{"formula": "triclinic Zr8ZnCd3O2", "sg": "P1, No. 1", "xc": "DFT-HSE06", "DOS within ~0.4 eV of EF [states/eV per atom]": 0.581, "formation energy referenced to the C2/m phases of Zr4Zn2O and Zr4Cd2O [meV/atom]": 12.33}
{"formula": "tetragonal MgGa3", "sg": "I4/mmm, No. 139", "xc": "DFT-r2SCAN", "DOS within ~0.4 eV of EF [states/eV per atom]": 0.334}
{"formula": "monoclinic Ca2HgBr6", "sg": "C2/m, No. 12", "case": "neutral Br vacancy (V_Br) (next to 2 Ca and 1 Hg), 27 atoms per supercell, pure elements as reference", "xc": "SOGGA", "remark": "doubtful: it includes the strain energy of another functional's geometry", "formation energy [eV]": 2.51}
{"formula": "monoclinic Sc2Pd2Ge", "sg": "C2/c, No. 15", "xc": "DFT-PBEsol", "DOS within ~0.4 eV of EF [states/eV per atom]": 0.571}
{"formula": "HfZrV4", "sg": "F-43m", "case": "neutral Hf-on-V antisite, 24-atom cell, from the pure elements", "xc": "MS-B86bl", "remark": "doubtful: it includes the strain energy of another functional's geometry", "formation energy [eV]": 0.62}
{"formula": "SrAl2Te4", "case": "(100)-oriented film, around 12 Å in thickness, indices relative to the ordered structure's axes, outermost Te exchanged for Se", "xc": "DFT-PBEsol", "conduction band minimum below the vacuum level [eV]": 3.49}
{"formula": "In2TiO3", "sg": "Pnma", "xc": "DFT-r2SCAN", "unit-cell edge length a [Å]": 12.17, "b-axis lattice constant [Å]": 3.669, "c lattice constant [Å]": 9.575, "crystallographic density Dx [g cm⁻³]": 5.056, "mean NN distance [Å]": 2.010, "minimum interatomic distance [Å]": 1.786}
{"formula": "9R-BaRuO3", "sg": "R-3m, No. 166", "xc": "r²SCAN+SOC", "DOS within ~0.4 eV of EF [states/eV per atom]": 0.579}
{"formula": "Y2Co5Ni5", "sg": "Pmmm", "case": "Pt substituting for Ni (next to 4 Co and 4 Ni), 1 in 10", "xc": "DFT-PBEsol", "energy of substitution [eV]": -0.82}
{"formula": "LiCrGe2O6", "sg": "C2/c", "case": "(010) surface, 8.5 Å film", "xc": "r²SCAN+rVV10", "conduction band minimum below the vacuum level [eV]": 4.03}
{"formula": "tetragonal Pt2CuAl", "sg": "I4/mmm, No. 139", "case": "neutral Pt vacancy (V_Pt), 32 atoms per supercell, pure elements as reference", "xc": "r²SCAN-L", "remark": "doubtful: it includes the strain energy of another functional's geometry", "formation energy [eV]": 1.62}
{"formula": "monoclinic Pt4Ni3Al2", "sg": "C2/m, No. 12", "case": "neutral antisite Al on the Ni sublattice (Al_Ni) (next to 3 Al, 3 Ni and 6 Pt), simulation box of 36 atoms", "xc": "DFT-HSE06", "DOS within ~0.4 eV of EF [states/eV per atom]": 0.514}
{"formula": "Li3AcAsP", "sg": "C2/m", "xc": "DFT-r2SCAN", "remark": "doubtful", "me* [m_0]": 0.35}
{"formula": "La6YSe8", "sg": "I4/mmm", "case": "neutral Se vacancy (6-fold site), 30-atom cell", "xc": "DFT-PBEsol", "DOS within ~0.4 eV of EF [states/eV per atom]": 0.508}
{"formula": "tetragonal ordered Sn0.0625Si0.4375Ge0.5", "sg": "P-4m2, No. 115", "case": "B atom occupying a Si lattice site (B_Si) (site 3 of 4), on 1 of 14 sublattice sites", "xc": "DFT (LDA)", "remark": "doubtful: it includes the strain energy of another functional's geometry", "energy of substitution [eV]": 0.85}
{"formula": "Sr3Al2MoO9", "sg": "P-3m1", "xc": "PET-OMat-S+D3(BJ) (machine-learned potential)", "bulk modulus K [GPa]": 161}